## MnC6N6H8O2 (space group C2/m), neutral H vacancy (site 3 of 3), 46 atoms per supercell
r²SCAN+rVV10 results
calculated widest gap in the density of states around EF: 2.279 eV
calculated energy of the lowest unoccupied state relative to the highest occupied state: 2.279 eV

## CuInSiTe4 (space group I-4), substitutional Se impurity at the Te site, substitution level 1/20
B3PW91 results
calculated widest gap in the density of states around EF: 2.212 eV
calculated energy of the lowest unoccupied state relative to the highest occupied state: 2.212 eV

## Ag4HgGe2S7 (space group Cc), Pt substituting for Ag (site 4 of 4), 1 in 8
HSE06 hybrid DFT results
calculated widest gap in the density of states around EF: 0.921 eV
calculated energy of the lowest unoccupied state relative to the highest occupied state: 0.921 eV
total spin moment ms of the cell: 1 μB
largest local magnetic moment (spin contribution): 0.505 μB

## Cd6ZnS4Se3 (space group R3m), neutral Se vacancy (site 3 of 3), 42-atom cell
r²SCAN+D4 results
calculated widest gap in the density of states around EF: 1.230 eV
calculated energy of the lowest unoccupied state relative to the highest occupied state: 1.230 eV

## Rb2PdF2Cl2 (space group Pmm2), Cs substituting for Rb (site 2 of 2), 1 in 8
r2SCAN meta-GGA results
calculated widest gap in the density of states around EF: 2.059 eV
calculated energy of the lowest unoccupied state relative to the highest occupied state: 1.871 eV

## Ac2FeN3 (space group Immm)
M08-HX results
calculated widest gap in the density of states around EF: 3.070 eV
calculated energy of the lowest unoccupied state relative to the highest occupied state: 3.070 eV
largest local magnetic moment (spin contribution): 3.189 μB

## HgGa2S2Se2 (space group P1), substitutional In impurity at the Hg site, substitution level 1/5
DFT-LDA results
calculated widest gap in the density of states around EF: 0.990 eV
calculated energy of the lowest unoccupied state relative to the highest occupied state: 0.000 eV

## In2Al3P3As2 (space group Cm), Sn substituting for P (next to 4 Al), 16.7% Sn
HSE06 hybrid DFT results
calculated widest gap in the density of states around EF: 1.159 eV
calculated energy of the lowest unoccupied state relative to the highest occupied state: 0.000 eV

## NaLi2InF6 (space group R3), neutral Li-on-Na antisite, 40 atoms per supercell
r²SCAN+D3(BJ) results
calculated widest gap in the density of states around EF: 6.194 eV
calculated energy of the lowest unoccupied state relative to the highest occupied state: 6.194 eV

## Li10Ga2SeS7 (space group P-1), middle pair
HSE06 hybrid DFT results
calculated widest gap in the density of states around EF: 3.806 eV
calculated energy of the lowest unoccupied state relative to the highest occupied state: 3.806 eV
E_int of the pair (< 0 for attraction): -0.009 eV

## Mo2S2SeTe (space group R3m)
rVV10 results
calculated widest gap in the density of states around EF: 0.447 eV
calculated energy of the lowest unoccupied state relative to the highest occupied state: 0.447 eV

## Cs3RbS2 (space group P-4m2), O substituting for S, 1 in 16
HSE06 hybrid DFT results
calculated widest gap in the density of states around EF: 2.551 eV
calculated energy of the lowest unoccupied state relative to the highest occupied state: 2.551 eV